Computed values

formula & space group & theory & remark & e14 coefficient [C m⁻²] & e36 coefficient [C m⁻²] \\
\hline
ordered CuGa0.5Al0.5S2 & I-42m & r²SCAN & signs depend on the cell's orientation & -0.09 & -0.05 \\